First-principles data

According to r²SCAN+rVV10, the MgO₃Se (0001) surface (space group R3̄) has a semilocal ionisation energy of 5.91 eV and a semilocal electron affinity of 1.44 eV.